## H2O impurity (one molecule, intact or as two OH) in amorphous 2:1:1 In-Ga-Zn oxide, at a site beside a void where it rests at charge 0 as two hydroxyls, with O bonded to In at 2.15 Å, In at 2.18 Å, In at 2.45 Å, and O bonded to Zn at 1.95 Å, In at 2.11 Å, Fermi level at the conduction band minimum, against water vapour
HSE06 (relaxed in HSE06) results
remark: a learned potential made the glass; not checked against measurements, and a related check on crystals missed; without dispersion; one site in one model
energy of formation for charge state 0: -0.64 eV

## Cl at an interstitial site in a-InGaZnO4, at a site where it rests at charge -1 as a chloride ion, with Cl bonded to Zn at 2.39 Å, In at 2.70 Å, Zn at 2.71 Å, In at 2.83 Å, Fermi level at the conduction band minimum, against ½Cl2
HISS results
remark: a learned potential made the glass; not checked against measurements; one site in one model; includes a lasting rearrangement of the glass
energy of formation for charge state -1: -1.43 eV

## near-interface V_N in a pseudomorphic Al0.25Ga0.75N/GaN(0001) heterostructure, 4.2 Å into the GaN from interface 1, the Ga face, (0001), of GaN against Al0.25Ga0.75N, at a site bonded to 4 Ga, Fermi level at the VBM of GaN, against N2 molecules
r²SCAN results
remark: one site in one model; not checked against measurements
formation energy for a defect charge of +3: 2.00 eV
formation energy for a defect charge of +2: 1.94 eV
formation energy for a defect charge of +1: 1.83 eV
formation energy for a defect charge of 0: 4.27 eV
formation energy for a defect charge of -1: 6.86 eV

## Al(CH3)3Cl/Co(0001) adsorption system
r2SCAN+rVV10//rev-vdW-DF2 results
remark: the same calculation in rev-vdW-DF2 missed its lab check; a bond is so stretched that an adsorbate may be little more than its pieces; some starts fell apart, so it may be short-lived
formation energy referenced to solid Al and gas-phase CH4, HCl and H2: -1.00 eV

## Ni(PF3)3(ads) on NiAl(110) with Al/Ni termination
optB88-vdW//rev-vdW-DF2 results
remark: the same calculation in rev-vdW-DF2 missed its lab check
formation energy referenced to solid Ni and gas-phase HF, PH3 and H2: -7.22 eV

## CF3(ads) on I-precovered Rh(111) with an I areal density of 4.0 × 10^14 cm⁻², slab area 1.01 × 10⁻¹⁴ cm² per cell
RPBE//rev-vdW-DF2 results
remark: the same calculation in rev-vdW-DF2 missed its lab check on clean surfaces
ΔEf (vs. HF(g), CH4(g), H2(g)): 3.18 eV
adsorption energy difference from the bare surface (positive if weaker): 0.20 eV

## Co(CO)2* on Si-terminated CoSi2(111) precovered with 16.1 Si*/nm², slab area 1.12 × 10⁻¹⁴ cm² per cell
optB88-vdW//rev-vdW-DF2 results
remark: the same calculation in rev-vdW-DF2 missed its lab check on clean surfaces
formation energy referenced to solid Co and gas-phase CH4, H2O and H2: 2.41 eV
adsorption energy difference from the bare surface (positive if weaker): 0.34 eV

## CH2C(N)N(ads) on NiSi(111) with Ni/Si termination
optB88-vdW//rev-vdW-DF2 results
remark: the same calculation in rev-vdW-DF2 missed its lab check
ΔEf (vs. CH4(g), NH3(g), H2(g)): 2.03 eV

## interstitial Cl in amorphous Ga-Zn oxide (Ga:Zn = 1:1), at a site where it rests at charge -1 as a chloride ion, with Cl bonded to Zn at 2.34 Å, Ga at 2.58 Å, Zn at 2.79 Å, Fermi level at the conduction band minimum, against ½Cl2
HSE06 results
remark: a learned potential made the glass; not checked against measurements; one site in one model
energy of formation for charge state -1: -1.05 eV

## CH2C(C)O/Mo(111) adsorption system
optB88-vdW//rev-vdW-DF2 results
remark: the same calculation in rev-vdW-DF2 missed its lab check
ΔEf (vs. CH4(g), H2O(g), H2(g)): 1.78 eV

## fluorine interstitial (F_i) in a-In-Ga-Zn-O with In:Ga:Zn = 4:2:3, mean across sites, EF at CBM, reservoir ½F2
DD-PBE0 results
remark: a learned potential made the glass; not checked against measurements
energy of formation for charge state -1: -3.52 eV

## WH2/W(110) adsorption system
r2SCAN+rVV10//rev-vdW-DF2 results
remark: the same calculation in rev-vdW-DF2 missed its lab check
formation energy relative to W(s) and H2(g): -0.29 eV

## SiI2N(CH3)2 adsorbed on the Si-terminated TaSi2(10-12) surface
optB88-vdW//rev-vdW-DF2 results
remark: the same calculation in rev-vdW-DF2 missed its lab check
formation energy against CH4(g), NH3(g), SiH4(g), HI(g) and H2(g): -1.83 eV

## one added water molecule (whole or as two hydroxyls) in amorphous Ga-Zn oxide (Ga:Zn = 1:2), at a site beside a void where it rests at charge 0 as two hydroxyls, with O bonded to Ga at 1.87 Å, Zn at 1.98 Å, and O bonded to Zn at 1.95 Å, Zn at 2.03 Å, Zn at 2.05 Å, Fermi level at the conduction band minimum, against water vapour
HSE06 results
remark: a learned potential made the glass; not checked against measurements, and a related check on crystals missed; without dispersion; one site in one model; includes a lasting rearrangement of the glass
energy of formation for charge state 0: -1.73 eV

## single Cl-for-O substitution in an amorphous oxide with cation composition In:Ga:Zn = 3:1:1, O site initially coordinated by four In (2.10, 2.18, 2.23, 2.40 Å), Fermi level at the CBM, chemical potentials from ½Cl2 and ½O2
HSE06 (relaxed in HSE06) results
remark: a learned potential made the glass; not checked against measurements; one site in one model
energy of formation for charge state +1: 1.16 eV

## hfac adsorbed on Al-terminated θ-CuAl2(001), hfac: hexafluoroacetylacetonate
optB88-vdW//rev-vdW-DF2 results
remark: the same calculation in rev-vdW-DF2 missed its lab check; the surface itself rearranges
formation energy ΔEf with respect to gaseous H2O, CH4, HF and H2: 5.64 eV

## amorphous Ga2O3 with one O atom replaced by F, O site with O–Ga bonds of 1.81, 1.87 and 1.92 Å before defect formation, εF at the CBM, μ = ½E(F2) and ½E(O2)
HSE06 (relaxed in HSE06) results
remark: a learned potential made the glass; not checked against measurements; one site in one model; includes a lasting rearrangement of the glass
energy of formation for charge state -1: 0.28 eV

## single Cl-for-O substitution in an amorphous oxide with cation composition In:Ga:Zn = 2:1:2, where the host O had bonds of 1.82 Å to Ga and 2.17, 2.27 and 2.31 Å to In, Fermi level at the bottom of the conduction band, with respect to 1/2 Cl2 and 1/2 O2
HSE06 results
remark: a learned potential made the glass; not checked against measurements; one site in one model
energy of formation for charge state +1: 2.45 eV
energy of formation for charge state -1: 4.55 eV

## SiCl2CH2CHCH2 adsorbed on the Si-terminated NiSi2(111) surface
optB88-vdW//rev-vdW-DF2 results
remark: the same calculation in rev-vdW-DF2 missed its lab check
formation energy ΔEf with respect to gaseous CH4, SiH4, HCl and H2: -0.45 eV

## Ru(cyclo[CCHCHCHCH])Cp adsorbed on Al-terminated RuAl(100)
r2SCAN+rVV10//rev-vdW-DF2 results
remark: the same calculation in rev-vdW-DF2 missed its lab check
E_f [reference phases: Ru(s), CH4(g), H2(g)]: 11.68 eV

## AlClI(ads) on CoAl(110) with Al/Co termination
optB88-vdW//rev-vdW-DF2 results
remark: the same calculation in rev-vdW-DF2 missed its lab check; a bond is so stretched that an adsorbate may be little more than its pieces; some starts fell apart, so it may be short-lived
formation energy referenced to solid Al and gas-phase HCl, HI and H2: -4.70 eV

## CH3NC(CH)O/Ru(10-11) adsorption system
RPBE//rev-vdW-DF2 results
remark: the same calculation in rev-vdW-DF2 missed its lab check
formation energy ΔEf with respect to gaseous CH4, H2O, NH3 and H2: 4.11 eV

## NH2N(ads) on TiN(100) with N/Ti termination
RPBE//rev-vdW-DF2 results
remark: the same calculation in rev-vdW-DF2 missed its lab check
formation energy relative to NH3(g) and H2(g): 2.55 eV

## NH(ads) on IrSi(011) (b < a < c setting) with outermost Si layer
optB88-vdW//rev-vdW-DF2 results
remark: the same calculation in rev-vdW-DF2 missed its lab check
formation energy relative to NH3(g) and H2(g): 0.52 eV

## MoCl adsorbed on Si-terminated tetragonal MoSi2(112)
RPBE//rev-vdW-DF2 results
remark: the same calculation in rev-vdW-DF2 missed its lab check
E_f [reference phases: Mo(s), HCl(g), H2(g)]: -1.39 eV

## SiF2CH3 adsorbed on Ni-terminated δ-Ni2Si(100) (axes b < a < c)
optB88-vdW//rev-vdW-DF2 results
remark: the same calculation in rev-vdW-DF2 missed its lab check
formation energy ΔEf with respect to gaseous CH4, SiH4, HF and H2: -3.40 eV

## single Cl-for-O substitution in an amorphous oxide with cation composition In:Ga:Zn = 10:1:1, where the host O had bonds of 1.86 Å to Ga and 2.18, 2.24 and 2.28 Å to In, Fermi level at the bottom of the conduction band, with respect to 1/2 Cl2 and 1/2 O2
DD-PBE0 results
remark: a learned potential made the glass; not checked against measurements; one site in one model; includes a lasting rearrangement of the glass
energy of formation for charge state +1: 1.98 eV

## H_i near the m-HfO2(001)/a-SiO2 interface, 3.2 Å into the amorphous SiO2 from interface 2, bonded to 1 O at charge +1, bonded to 1 Si at charge -1, Fermi level at the VBM of monoclinic HfO2, against H2 molecules
HISS results
remark: one site in one model; not checked against measurements
formation energy for a defect charge of 0: 2.28 eV

## CCHCH2CC/Ir(111) adsorption system
r2SCAN+rVV10//rev-vdW-DF2 results
remark: the same calculation in rev-vdW-DF2 missed its lab check
formation energy relative to CH4(g) and H2(g): 5.47 eV

## SiF2I adsorbed on Si-terminated tetragonal WSi2(112)
rev-vdW-DF2 results
remark: this method missed its lab check; some starts fell apart, so it may be short-lived
formation energy ΔEf with respect to gaseous HF, SiH4, HI and H2: -4.19 eV

## single F-for-O substitution in an amorphous oxide with cation composition In:Ga:Zn = 2:1:3, where the host O had bonds of 1.87 Å to Ga and 1.97, 2.02 and 2.20 Å to Zn, Fermi level at the bottom of the conduction band, with respect to 1/2 F2 and 1/2 O2
HISS results
remark: a learned potential made the glass; not checked against measurements; one site in one model
energy of formation for charge state +1: -0.99 eV

## MoNF5 adsorbed on Mo/N-terminated β-Mo2N(001)
RPBE//rev-vdW-DF2 results
remark: the same calculation in rev-vdW-DF2 missed its lab check
formation energy referenced to solid Mo and gas-phase HF, NH3 and H2: -3.04 eV